Simulation summary

Calculations on PrTeCl (P4/nmm) with GW (G0W0@r2SCAN) (remark: 4f levels left out) yield a calculated direct gap E$_g$^dir of 1.57 eV, a renormalisation factor Z at the valence-band maximum of 0.78, a renormalisation factor Z at the conduction-band minimum of 0.80, a calculated band gap including spin-orbit coupling of 1.27 eV and a calculated minimum direct band gap with spin-orbit coupling of 1.27 eV.